Computed values

When ZrPbO4 (space group P2/c) (temperature: 1600) is calculated with PET-MAD corrected by r²SCAN, the thermal expansion anisotropy (α_max − α_min along the cell axes) from 300 K to 1600 K in MD with a DFT-corrected potential is 23.6 ppm/°C.